DFT results

Interstitial Pt in cubic gallium arsenide (charge +1, spin 1/2, about C1 symmetry, nucleus: As with 4 Ga at 2.45 to 2.46 Å, 3.77 Å from the atom with the most spin) was studied in r²SCAN on HSE06 geometries (remark: the isotropic part lacks core polarization; in a test radical the isotropic part was over 25% off the all-electron value), where its isotropic ⁷⁵As hyperfine coupling a equals 24.3 MHz and its axial ⁷⁵As hyperfine coupling b (A∥ = a + 2b) equals 6.51 MHz.